First-principles data

At the r²SCAN+rVV10 level, LuSeCl (Pmmn) shows a m_e* of 1.00 m_0.

At the r²SCAN+rVV10 level, HfSc3K3Se8 (R-3m) shows a m_e* of 0.78 m_0.

According to r²SCAN+rVV10, C6H10O2S (Pnma) has a m_e* of 2.20 m_0.

At the DFT-r2SCAN level, CsV3O12Te2 (P6_3) shows a m_e* of 16.00 m_0.

According to DFT-r2SCAN, CrAlGa2S6 (C2/c) has a m_e* of 4.50 m_0.

According to r²SCAN+rVV10, Re4Xe3O10F14 (P-1) has a m_e* of 12.00 m_0.

According to DFT-r2SCAN, Na2CaPbO4 (P2/m) has a m_e* of 0.36 m_0.

According to r²SCAN+rVV10, Al2GaTe3 (C2/m) has a m_e* of 0.42 m_0.

At the r²SCAN+rVV10 level, BiLi2KCl6 (R-3) shows a m_e* of 1.30 m_0.

According to r²SCAN+rVV10, C18H8F6N2 (P2_1/c) has a m_e* of 4.80 m_0.

At the r²SCAN+rVV10 level, C12H14N8S2 (C2/c) shows a m_e* of 4.60 m_0.

According to r²SCAN+rVV10, C13H12Cl2N4OPb (P-1) has a m_e* of 3.10 m_0.